Task: estimate the PBEsol result for a neutral Mn-on-Li antisite in LiMnAs (space group P4/nmm) (24-atom cell).
Answer: mean outward shift of the defect site's first shell of neighbours -0.037 Å and largest shift of a host atom 0.074 Å

Q: What does r2SCAN give for a neutral gallium-on-manganese antisite defect (Ga$_{\mathrm{Mn}}$) in CuMn$_{4}$GaSe$_{8}$ (space group I$\bar{4}$m2) (28-atom supercell)?
A: The mean outward shift of the defect site's first shell of neighbours is 0.006 Å and the largest shift of a host atom is 0.022 Å.

Task: estimate the r2SCAN+D3(BJ) result for a neutral tellurium-on-selenium antisite defect (Te$_{\mathrm{Se}}$) (site 4 of 6) in ZrTiSe$_{3}$Te (space group Pm) (24-atom supercell).
Answer: mean outward shift of the defect site's first shell of neighbours 0.063 Å and largest shift of a host atom 0.084 Å

Q: What does r2SCAN give for neutral v_Au in intermetallic MgAuCu₂ (space group P4/mmm, No. 123) (32-atom cell)?
A: The mean outward shift of the defect site's first shell of neighbours is -0.026 Å and the largest shift of a host atom is 0.139 Å.

Task: estimate the r2SCAN result for a neutral scandium vacancy defect (Vac$_{\mathrm{Sc}}$) (next to 4 In and 8 Sc) in Sc$_{6}$ZnIn (space group P4/mmm) (32-atom supercell).
Answer: mean outward shift of the defect site's first shell of neighbours -0.051 Å and largest shift of a host atom 0.114 Å

Q: What does r2SCAN give for a neutral phosphorus-on-gallium antisite defect (P$_{\mathrm{Ga}}$) (site 3 of 4) in Ga$_{2}$NP (space group Cm) (32-atom supercell)?
A: The mean outward shift of the defect site's first shell of neighbours is -0.224 Å and the largest shift of a host atom is 0.345 Å.

Q: What does r2SCAN give for a neutral copper vacancy defect (Vac$_{\mathrm{Cu}}$) (next to 12 Cu) in Cu$_{7}$Ge (space group Fm$\bar{3}$m) (32-atom supercell)?
A: The mean outward shift of the defect site's first shell of neighbours is -0.012 Å and the largest shift of a host atom is 0.012 Å.

Task: estimate the r2SCAN result for a neutral B vacancy (site 1 of 2) in Al3B2As5 (space group R3m) (70-atom cell) (remark: doubtful: the cells may differ in a second way, such as a distortion that only some of them made, so their differences needn't come from the stated change).
Answer: mean outward shift of the defect site's first shell of neighbours 0.080 Å and largest shift of a host atom 0.555 Å

Q: What does r2SCAN give for a neutral rhodium-on-tungsten antisite defect (Rh$_{\mathrm{W}}$) in WRh$_{7}$ (space group Fm$\bar{3}$m) (32-atom supercell)?
A: The mean outward shift of the defect site's first shell of neighbours is 0.023 Å and the largest shift of a host atom is 0.023 Å.

Q: What does PBEsol give for a neutral strontium vacancy defect (Vac$_{\mathrm{Sr}}$) in Sr$_{2}$FeAlO$_{6}$ (space group P4/mmm) (40-atom supercell)?
A: The mean outward shift of the defect site's first shell of neighbours is 0.053 Å and the largest shift of a host atom is 0.063 Å.

Task: estimate the r2SCAN result for a neutral strontium vacancy defect (Vac$_{\mathrm{Sr}}$) in SrAsH (space group R3m) (36-atom supercell).
Answer: mean outward shift of the defect site's first shell of neighbours -0.479 Å and largest shift of a host atom 0.505 Å

Q: What does r2SCAN+D3(BJ) give for a neutral Se-on-Te antisite in Zr3SSe4Te (space group P3m1) (36-atom cell)?
A: The mean outward shift of the defect site's first shell of neighbours is -0.044 Å and the largest shift of a host atom is 0.045 Å.

Task: estimate the r2SCAN result for a neutral gallium-on-yttrium antisite defect (Ga$_{\mathrm{Y}}$) in Y$_{3}$GaO (space group Pm$\bar{3}$m) (40-atom supercell).
Answer: mean outward shift of the defect site's first shell of neighbours 0.088 Å and largest shift of a host atom 0.174 Å

Task: estimate the r2SCAN result for a neutral rhodium-on-ruthenium antisite defect (Rh$_{\mathrm{Ru}}$) in Zr$_{3}$RuRh$_{2}$ (space group P4/mmm) (24-atom supercell).
Answer: mean outward shift of the defect site's first shell of neighbours 0.001 Å and largest shift of a host atom 0.057 Å

Task: estimate the r2SCAN result for a neutral cobalt vacancy defect (Vac$_{\mathrm{Co}}$) in Ru$_{2}$RhCoAl$_{4}$ (space group R$\bar{3}$m) (32-atom supercell).
Answer: mean outward shift of the defect site's first shell of neighbours 0.022 Å and largest shift of a host atom 0.024 Å

Q: What does r2SCAN give for a neutral sulfur vacancy defect (Vac$_{\mathrm{S}}$) (site 2 of 3) in Co$_{3}$NiAs$_{3}$S$_{5}$ (space group R3) (24-atom supercell)?
A: The mean outward shift of the defect site's first shell of neighbours is 0.108 Å and the largest shift of a host atom is 0.186 Å.

Task: estimate the r2SCAN result for a neutral Mo vacancy (site 2 of 3) in Ta2Mo3CrC6 (space group P3m1) (48-atom cell).
Answer: mean outward shift of the defect site's first shell of neighbours 0.099 Å and largest shift of a host atom 0.121 Å

Task: estimate the r2SCAN result for a neutral tin vacancy defect (Vac$_{\mathrm{Sn}}$) (next to 4 Si) in Sn$_{2}$GeSi$_{9}$ (space group P1) (24-atom supercell).
Answer: mean outward shift of the defect site's first shell of neighbours -0.191 Å and largest shift of a host atom 0.302 Å

Task: estimate the r2SCAN result for a neutral vanadium vacancy defect (Va$_{\mathrm{V}}$) (8-fold site) in Ta$_{3}$V$_{7}$Ge$_{6}$ (space group P$\bar{6}$2m) (32-atom supercell).
Answer: mean outward shift of the defect site's first shell of neighbours -0.072 Å and largest shift of a host atom 0.093 Å

Q: What does r2SCAN give for a neutral hafnium-on-potassium antisite defect (Hf$_{\mathrm{K}}$) in K$_{2}$HfPoO$_{6}$ (space group Fm$\bar{3}$m) (30-atom supercell)?
A: The mean outward shift of the defect site's first shell of neighbours is -0.324 Å and the largest shift of a host atom is 0.510 Å.

Q: What does r2SCAN+D3(BJ) give for a neutral chlorine vacancy defect (Vac$_{\mathrm{Cl}}$) in tetragonal antiperovskite Li$_{2}$HOCl (40-atom supercell)?
A: The mean outward shift of the defect site's first shell of neighbours is -0.074 Å and the largest shift of a host atom is 0.104 Å.

Task: estimate the r2SCAN result for a neutral Ba vacancy (site 1 of 2) in Ba3Ti2MnO9 (space group P-3m1) (45-atom cell).
Answer: mean outward shift of the defect site's first shell of neighbours 0.025 Å and largest shift of a host atom 0.149 Å

Q: What does r2SCAN give for a neutral Ir-on-Al antisite (11-fold site) in HfIrAl5 (space group P4/mmm) (56-atom cell)?
A: The mean outward shift of the defect site's first shell of neighbours is -0.055 Å and the largest shift of a host atom is 0.240 Å.

Task: estimate the r2SCAN result for a neutral Ni vacancy (5-fold site) in Ni5Si3 (space group P63/mcm) (32-atom cell).
Answer: mean outward shift of the defect site's first shell of neighbours -0.059 Å and largest shift of a host atom 0.129 Å

Task: estimate the r2SCAN result for a neutral germanium-on-silver antisite defect (Ge$_{\mathrm{Ag}}$) in AgTlGeF$_{6}$ (space group F$\bar{4}$3m) (36-atom supercell).
Answer: mean outward shift of the defect site's first shell of neighbours -0.040 Å and largest shift of a host atom 0.084 Å

Q: What does r2SCAN give for a neutral niobium vacancy defect (Vac$_{\mathrm{Nb}}$) in K$_{3}$TiNb$_{2}$O$_{9}$ (space group P$\bar{3}$m1) (30-atom supercell)?
A: The mean outward shift of the defect site's first shell of neighbours is 0.222 Å and the largest shift of a host atom is 0.733 Å.

Q: What does r2SCAN give for a neutral Ti vacancy (site 1 of 3) in NbTi3O8 (space group Cm) (36-atom cell)?
A: The mean outward shift of the defect site's first shell of neighbours is 0.172 Å and the largest shift of a host atom is 0.366 Å.

Q: What does PBEsol give for a neutral chromium vacancy defect (Vac$_{\mathrm{Cr}}$) in BaCrNiAs$_{2}$ (space group I$\bar{4}$m2) (25-atom supercell)?
A: The mean outward shift of the defect site's first shell of neighbours is -0.124 Å and the largest shift of a host atom is 0.171 Å.

Task: estimate the r2SCAN result for a neutral Ru vacancy in Y5RuIn4 (space group P4/mmm) (40-atom cell).
Answer: mean outward shift of the defect site's first shell of neighbours 0.009 Å and largest shift of a host atom 0.035 Å

Task: estimate the HSE06 result for a neutral germanium vacancy defect (Vac$_{\mathrm{Ge}}$) in Sr$_{3}$GeSe$_{4}$ (space group Pmn2$_{1}$) (32-atom supercell) (remark: doubtful: the cell, or its vacuum, may be too small for this result).
Answer: mean outward shift of the defect site's first shell of neighbours 0.950 Å and largest shift of a host atom 0.953 Å

Task: estimate the r2SCAN result for a neutral Y-on-Mn antisite in YMn2Ge2 (space group I4/mmm) (25-atom cell).
Answer: mean outward shift of the defect site's first shell of neighbours 0.184 Å and largest shift of a host atom 0.188 Å

Task: estimate the r2SCAN result for a neutral tantalum vacancy defect (Vac$_{\mathrm{Ta}}$) in Ta$_{2}$WRu$_{9}$ (space group P4/mmm) (48-atom supercell).
Answer: mean outward shift of the defect site's first shell of neighbours -0.100 Å and largest shift of a host atom 0.118 Å